According to r2SCAN, tetragonal monostrontium ruthenate (space group I4/mcm) (under 4.5 GPa) has a lattice constant a of 5.477 Å, a lattice constant c of 7.942 Å, a density of 6.598 g/cm³, a mean distance to the nearest neighbour of 2.086 Å, a shortest distance from Sr to its first shell of neighbours of 2.539 Å and a longest distance from Sr to its first shell of neighbours of 3.031 Å. When SrRuO3 (orthorhombic perovskite, Pnma) at ambient pressure is measured, the density is 6.518 g/cm³.

According to HSE06, orthorhombic strontium zirconium trioxide (space group Pnma) (+2% equibiaxial strain in (100)) has a longest distance from Sr to its first shell of neighbours of 2.914 Å and a strain normal to the (100) plane of -1.474 %.

At the HSE06 level, trigonal Nb₃TiSi₂Sn₂ (space group P3̄m1) (P3̄m1 configuration, 20% heteroatomic pairs) (remark: doubtful: it includes the strain energy of another functional's geometry) shows an energy relative to the P3m1 order of 0.734 meV/atom.

At the HSE06+D3(BJ) level, Sb2Sc2Se3Te3 (space group R3m) shows a calculated smallest direct gap of 0.830 eV.

According to PET-OMAD-S+D3(BJ) (machine-learned potential), monoclinic Rb₂TeBr₂Cl₂I₂ (space group C2/m) (-4.5% [010] uniaxial strain) has a volume of 32.7 Å³ per atom.

At the HSE06 level, SrCoInO6 (space group P-31c) shows a net magnetic moment of 0.44 μB per atom.

At the PBEsol level, cubic K₂TaBr₆ (space group Fm3̄m) (+0.75% equibiaxial strain in (001)) shows a density of states within about 0.2 eV of the Fermi level of 0.881 states/eV per atom, an energy relative to the unstrained cell of 0.210 meV/atom and a mean in-plane stress, positive in tension of 0.148 GPa.

According to OFR2, tetragonal CaNi₂Sb₂O₄Se₂ (space group I4/mmm) (+2.4% [110] uniaxial strain) has a density of states within about 0.4 eV of the Fermi level of 0.470 states/eV per atom.

At the PBEsol level, rhombohedral PbSi₇C₃Ge₅ (space group R3m) (under 8 GPa) shows a density of states within about 0.4 eV of the Fermi level of 0.145 states/eV per atom.

According to LDA (VWN), NaCl-type terbium monotelluride (-1% equibiaxial strain in (110)) has a net magnetic moment of 2.78 μB per atom.

At the SCAN+rVV10 level, monoclinic Hf₂InTe₄ (space group P2/m) (+1% [010] uniaxial strain) shows a density of states within about 0.2 eV of the Fermi level of 0.401 states/eV per atom.

At the LAK level, tetragonal CaIn₂Bi (space group P4/mmm) shows a density of states within about 0.2 eV of the Fermi level of 0.434 states/eV per atom.

According to r2SCAN, ZrIrCo (space group Imma) (-0.5% biaxial strain in the (010) plane) has a density of states within about 0.2 eV of the Fermi level of 1.083 states/eV per atom, an energy relative to the unstrained cell of 1.106 meV/atom and a mean in-plane stress, positive in tension of -2.252 GPa.

At the PBEsol level, Ag3InP2O8 (space group C2/m) (+3% biaxial strain in the (001) plane) shows an energy relative to the unstrained cell of 6.380 meV/atom and a mean in-plane stress, positive in tension of 2.789 GPa.

At the r2SCAN level, orthorhombic TaCu₃ (space group Pmmn) shows a volume of 13.0 Å³ per atom.

According to r2SCAN-L, tetragonal yttrium orthoniobate (space group I4₁/a) (+2% equibiaxial strain in (001)) has a median energy of the optical transitions of 7.804 eV, an energy relative to the unstrained cell of 8.985 meV/atom and a mean in-plane stress, positive in tension of 6.046 GPa.

According to r2SCAN+D3(BJ), monoclinic CI₃F₃Ge (space group C2/m) has a calculated band gap of 2.37 eV.

At the r2SCAN level, tetragonal Pd₈CuAuIn₆ (space group I4/mmm) shows a volume of 16.8 Å³ per atom.

At the EAM (force field) level, orthorhombic Ta₃W₂Mo₃ (space group Immm) (+1.6% [010] uniaxial strain) shows an energy relative to the unstrained cell of 3.688 meV/atom and a uniaxial stress, positive in tension of 4.490 GPa.

According to LDA, tetragonal Nb₅W₄Co (space group P4/mmm) has a reflectance at 589 nm of 61.50 %, a refractive index at 589 nm of 3.054, an extinction coefficient at 589 nm of 3.911, a refractive index at 193 nm of 0.984 and an extinction coefficient at 193 nm of 3.024.

According to HSE06, monoclinic RbInI₄O₁₂ (space group C2) (+1% equibiaxial strain in (001)) has a calculated band gap of 4.53 eV.

According to r2SCAN, orthorhombic Nb₆AlGaC₂ (space group Amm2) has a lattice constant a of 8.468 Å, a lattice constant b of 3.264 Å, a lattice constant c of 10.81 Å, a density of 7.539 g/cm³, a mean distance to the nearest neighbour of 2.289 Å and a shortest distance from Nb to its first shell of neighbours of 2.178 Å.

At the PBEsol level, tetragonal Hg₂SiS₄ (space group I4̄2m) shows an elastic constant C33 of 51.14 GPa, an elastic constant C44 of 23.74 GPa, a Poisson's ratio (Hill average) of 0.315, a longitudinal speed of sound in a polycrystal of 3.164 km/s, a transverse speed of sound in a polycrystal of 1.643 km/s and an elastic Debye temperature of 189.6 K.

At the r2SCAN level, tetragonal SrAu₂Ga₂ (space group P4/nmm) (under 1 GPa) shows a volume of 21.1 Å³ per atom.

At the PBEsol level, cubic GdAu₂Mg (space group Fm3̄m) shows a volume of 20.4 Å³ per atom.

At the r2SCAN+rVV10 level, tetragonal ScMn₂Ga₄ (space group I4/mmm) shows a volume of 15.3 Å³ per atom.

According to PET-OMat-S (machine-learned potential), InAl2GaP3Sb (space group Ima2) has a shear modulus (Hill average) of 35.70 GPa, a Young's modulus (Hill average) of 90.01 GPa, a highest zone-centre vibration of the computed cell of 412.1 cm⁻¹, an energy relative to the Pm order of -4.142 meV/atom, a Poisson's ratio (Hill average) of 0.261 and a Vickers hardness (empirical estimate) of 5.390 GPa.

At the HSE06+D3 level, monoclinic auric chloride (space group P2₁/c) ((001)-plane biaxial strain: +1%, cell clamped out of plane) shows a mean distance to the nearest neighbour of 2.268 Å, a shortest distance from Au to its first shell of neighbours of 2.241 Å and a longest distance from Au to its first shell of neighbours of 2.346 Å.

According to PBEsol, Cs2Hg2Te3 (space group C2/m) (+3% shear strain between [100] and [010]) has an energy relative to the unstrained cell of 1.163 meV/atom and a shear stress of 0.298 GPa.

According to r2SCAN, trigonal Cd₂Hg₂STe₃ (space group P3m1) (+1% equibiaxial strain in (0001)) has a volume of 33.3 Å³ per atom.

According to r2SCAN, MnP-type palladium monogermanide has a calculated band gap of 0.00 eV.

According to HSE06, monoclinic Nb₂MnSe₄ (space group C2/m) (AFM stacking of FM (110) layers) has a largest spin moment on one atom of 4.312 μB.